Simulation summary

Q: What does DD-RSH-CAM give for the Sn_As defect in zinc blende GaAs (No. 216)?
A: The nearest-neighbor Sn-Ga distance (charge state +1) is 2.54 angstrom, the Sn off-site displacement, q = +1 is 0.05 angstrom, the nearest-neighbor Sn-Ga distance (charge state 0) is 2.54 angstrom, the Sn off-site displacement, q = 0 is 0.02 angstrom, the nearest-neighbor Sn-Ga distance (charge state -1) is 2.53 angstrom and the Sn off-site displacement, q = -1 is 0.02 angstrom.